DFT results

MS1 predicts that the (100) surface of Sc2MoSi2 (P4/mbm) (6.7 Å film) has a calculated band gap of 0.00 eV.
DFT-PBEsol predicts that Y2BiSbO8(010) surface (Cmmm) (10.8 Å slab) has an ionization potential of 6.86 eV.
DFT-PBEsol gives Cu2Pd3O8 (Imm2) a mean distance from Pd to its 4 nearest neighbours of 2.040 Å.
r2SCAN+SOC predicts that Ta5Nb2MoC8 (Pm) has a density of states within about 0.4 eV of the Fermi level of 0.646 states/eV per atom.
DFT-HSE06 predicts that NaBaIrH6 (F-43m) has a calculated widest gap near the Fermi level of 4.551 eV and a calculated gap between filled and empty levels of 4.551 eV.
PBE0 gives the S(Cl) defect in VH4O2Cl2 (C2/m) (1 out of 10) (remark: not the ground state; doubtful) a calculated widest gap near the Fermi level of 2.016 eV.
DFT-PBEsol gives the S(Te) defect in a sheet of Zr3Se4Te2 (with 25% sulfur) a work function of 5.11 eV.
DFT-r2SCAN gives a (100) film of Pd5Ni7 (about 12 Å thick ({10-12} on the underlying hexagonal axes), with Fe for the outermost Pd) a calculated band gap of 0.00 eV.